Simulation summary

r2SCAN meta-GGA run on amorphous multicomponent oxide with In, Ga and Zn cations in a mole ratio of 4:1:1, Zn atom (bonded to 5 O; to 4 O without the defect; 3.95 Å from the defect) at an O vacancy holding one H (charge +1; as H on metal; the missing O was bonded to 2 In, 1 Ga and 1 Zn; nearest metals Ga at 1.9 Å, In at 2.3 Å, Zn at 2.5 Å, In at 2.7 Å and In at 3.9 Å) (remark: such values missed their lab check; a learned potential made the glass) finished: C_Q (e²qQ/h) of ⁶⁷Zn = 15.5 MHz, electric field gradient asymmetry parameter = 0.48
HSE06-D3(BJ)//r²SCAN+rVV10 with a CCSD(T) cluster correction run on amorphous SiO₂ with a surface F coverage of 4.1 nm⁻², etch step (*O)SiF3 + CH3F(g) → *OCH3 + SiF4(g) (CH3F breaking the last Si-O back bond; once the site has reacted with 2 HF), at the silicon atom originally bound to fluorine at 1.56, 1.57 and 1.57 Å and to oxygen at 1.60 Å, with the 1.60 Å bond being cleaved, 1.45 nm² slab model (remark: r2SCAN+rVV10 missed its lab check on barriers; one patch of a glass that a learned potential made; one site of one small amorphous model; the surface is metastable, as it has a lower form) finished: Ea (from the adsorbed state) = 3.10 eV, ETS (relative to separated reactants) = 2.76 eV, backward activation energy Ea,b (adsorbed products as reference) = 2.80 eV
harmonic transition-state theory on RPBE//rev-vdW-DF2 run on reaction Ni(CH2CHCH2)(Cp)* → Ni(CH2CHCH2)* + (Cp)* on Al/Ni-terminated NiAl(110) precovered with 12.8 Al per nm², simulation cell of 0.94 nm² in the surface plane (remark: the barrier may be far too high, as the path may not begin at the reactant's lowest pose; the saddle has no imaginary mode on a rigid slab; DFT didn't follow the whole path) finished: log10 of the reaction probability per gas-surface collision at 300 °C = -8.5
r²SCAN with semicore states run on amorphous oxide of Ga and Zn in the atomic ratio 2:1, O atom (bonded to 3 Ga at 1.82 to 2.00 Å), pristine structure from quench run 4 (remark: such values missed their lab check; a learned potential made the glass) finished: ¹⁷O quadrupolar coupling constant C_Q = -4.32 MHz
transition-state theory on RPBE with r²SCAN+rVV10's prefactor run on a single Ag adatom at an A step (with a square microfacet) of Os(0001) (remark: the same calculation in r2SCAN+rVV10 missed its lab check on barriers; only a scale, as the barrier is under 3 kT) finished: per-path rate constant for interlayer hopping down the step at 250 °C = 1.1e+11 s⁻¹, per-path rate constant for interlayer hopping down the step at 400 °C = 1.9e+11 s⁻¹
r²SCAN+rVV10 run on Ge(111), with one H on each top Ge atom, after replacing 4.8 H per nm² by Br, removal of one surface atom as GeBr4(g), 1.25 nm² cell (remark: not checked against measurements; an upper bound) finished: energy cost of removal at the easiest site found, with any ligands abstracted from the surface = 5.76 eV
RPBE//rev-vdW-DF2 run on Co(Me-amd)2 adsorbed on Co/Si-terminated CoSi(100) precovered with 20.5 Co per nm², 1.56 nm² cell, Me-amd: N,N'-dimethylacetamidinate (remark: the same calculation in rev-vdW-DF2 missed its lab check on clean surfaces; may include the slab's own magnetism) finished: adsorption energy, with more negative values meaning stronger binding = -2.67 eV, coverage-induced change in adsorption energy from the clean surface (positive if weaker) = -0.24 eV
rev-vdW-DF2 run on SiCl₃I surface species on a Mo₅Si₃(110) slab with silicon termination finished: ΔZPE_ads = 0.01 eV, Bader charge on the adsorbate (net) = -0.06 e, ΔΦ upon adsorption (1 adsorbate per 1.01 nm²) = -0.55 eV, highest harmonic wavenumber of the adsorbate = 573 cm⁻¹
rev-vdW-DF2 run on SiH3SiH2 adsorbed on Ru(10-15) precovered with 2.4 Me-amd per nm², 1.69 nm² cell, Me-amd: N,N'-dimethylacetamidinate (remark: an adsorbate has partly split; an adsorbed state may be short-lived) finished: minimum bond length from adsorbed-species silicon to surface ruthenium = 2.32 angstrom, minimum bond length from adsorbed-species hydrogen to surface ruthenium = 1.70 angstrom, r_max(Si–H), adsorbate-internal bonds = 1.79 angstrom, d(Si–Si) in the adsorbate = 2.90 angstrom
HSE06 hybrid DFT run on monoclinic zirconia (P2₁/c), point defect Au(Zr), charge -2, spin 1/2, about C1 symmetry, nucleus: Zr with 7 O at 2.00 to 2.28 Å, 3.67 Å from the atom with the most spin (remark: not checked against measurements; the sign means little, as η is near 1) finished: quadrupolar coupling constant of ⁹¹Zr = -23.8 MHz, asymmetry parameter η = 0.94
HSE06 hybrid DFT run on β-Si3N4 (P63/m), Ti on Si's site next to interstitial H, net spin 0 μB at charge -1 and 1 μB at charge -2 finished: (-2/-1) thermodynamic transition level above the valence band edge = 4.56 eV, (-2/-1) thermodynamic transition level below the conduction band edge = 1.21 eV
PBEsol on HSE06 geometries run on bixbyite indium oxide (Ia-3), Ti(In)–Oᵢ pair, charge +2, spin 1/2, on the In site with 6 O at a mean 2.19 Å, about C1 symmetry, nucleus: O with 1 O at 1.31 Å, 1 Ti at 2.09 Å and 1 In at 2.29 Å, 1.31 Å from the atom with the most spin finished: isotropic ¹⁷O hyperfine constant A_iso = -15.7 MHz, anisotropic ¹⁷O hyperfine coupling constant b (A∥ = a + 2b) = -62.0 MHz, nuclear quadrupole coupling constant of ¹⁷O = -13.2 MHz, site spin magnetisation (Voronoi-cell integration) = 0.364 electrons
r²SCAN with half a core hole run on a-InGaZnO₄ (low density, 5.24 g/cc), O atom (neighbours Zn at 2.03 Å (which has 4 O), Ga at 2.13 Å (5 O), In at 2.23 Å (6 O), In at 2.29 Å (6 O)), pristine, quenched model 5, 1 eV broadening, energies calibrated against the measured ZnO peak (remark: not checked against measurements; a learned potential made the glass) finished: absolute height of the 1st of 3 peaks in the oxygen K-edge absorption spectrum = 1.22 Mb, maximum cross-section σ_max of O K-edge absorption peak 2 of 3 = 1.03 Mb, absolute height of the 3rd of 3 oxygen K-edge absorption peaks = 0.97 Mb
r2SCAN meta-GGA run on amorphous oxide of In and Ga in the atomic ratio 1:2, Ga atom (bonded to 4 O; 3.22 Å from the defect) at an O vacancy holding two H (charge 0; as two H on metals; the missing O was bonded to 3 Ga; nearest metals Ga at 1.9 Å, Ga at 2.3 Å, Ga at 2.4 Å, Ga at 2.9 Å and Ga at 3.0 Å) (remark: such values missed their lab check; a learned potential made the glass; the sign means little, as η is near 1) finished: ⁷¹Ga quadrupolar coupling constant C_Q = -13.8 MHz, electric field gradient asymmetry parameter = 0.91
PBEsol ΔSCF on r²SCAN+rVV10 geometries run on hydroxylated (001) surface of monoclinic HfO₂ with 7.6 bridging OH groups per nm², surface Hf atom (bonded to 5 O, and to F of the adsorbate; 1.2 Å below the adsorbate-free surface's top heavy atom) beside reacted MoF6 (split into F5MoO (with O from the slab, on Hf) and F (on Hf)), at a coverage of 0.95/nm² (remark: its lab check passed, but had no case like this; its calibration, in a metal, may not carry over; other products may be lower; less sure for a transition metal in a compound) finished: binding energy Eb of the hafnium 4f7/2 level with respect to the vacuum level of the surface without adsorbates (calibrated to one measured line) = 21.61 eV
TASK run on O vacancy with added NH near the interface of nitrided SiO2 on the polar faces of 4H-SiC, interface 1, 4H-SiC(0001) (Si face) against nitrided a-SiO₂, site 0.9 Å into the SiO₂ (remark: one site in one model; a metastable level in HSE06; the passivant doesn't stay bonded at the defect; includes a wider rearrangement of the stack; its rebonding leaves an atom further out short of a bond; the same calculation in HSE06 missed its lab check) finished: E(+2/+1) − EV in terms of the 4H-SiC valence band edge = 0.63 eV, E(+1/0) − EV in terms of the 4H-SiC valence band edge = 0.19 eV